{"compound": "one excess Ni atom in hydrogenated a-SiCN at 21 at.% H", "system": "charge +3, mean over cells' lowest sites", "method": "r²SCAN", "remark": "this method missed its lab check; the glass is a bond-switching model; the guest binds to a flaw of the glass in some cells; charge or spin leaves the guest in some cells", "distance from Ni to its nearest atom [Å]": 1.84}
{"compound": "GaAs", "space_group": "F-43m", "system": "Ni substituting for Ga at the As core of a 30° Shockley partial, Burgers vector 1/6⟨112⟩, line along ⟨110⟩, glide plane (111), core structure: glide set, with its core atoms paired along the line, one defect per 16.0 Å of line", "method": "r²SCAN", "distance from Ni to its nearest atom (in the bulk, charge -1) [Å]": 2.35, "Löwdin charge of Ni (in the bulk, charge -1) [e]": 0.81, "Hirshfeld moment of Ni (in the bulk, charge -1) [μB]": 1.25}
{"compound": "Ni_i in Si-rich a-SiN:H with 13 at.% H", "system": "charge +2, mean over cells' lowest sites", "method": "r²SCAN", "remark": "this method missed its lab check; the glass is a bond-switching model", "distance from Ni to its nearest atom [Å]": 1.58}
{"compound": "an extra Ni atom in amorphous Si4O5N2", "system": "charge +2, mean over cells' lowest sites", "method": "r²SCAN", "remark": "this method missed its lab check; a learned potential made the glass", "distance from Ni to its nearest atom [Å]": 1.85}